Calculated properties

a bilayer of WSiGeN4 (N-Ge-N-W-N-Si-N from the bottom) on WSiGeN4 (N-Si-N-W-N-Ge-N from the bottom) sliding from AbBcBbA BcCaCcB to AbBcBbA CaAbAaC stacking, sites lettered from the bottom, anions in capitals by HSE06-D3(BJ) on r²SCAN+rVV10 geometries (remark: not checked against measurements) -> change in the electrostatic potential step (top vacuum minus bottom vacuum) -184.1 mV, reversible 2D polarisation P⊥ (half the absolute change in perpendicular dipole moment per unit area) 0.815 pC/m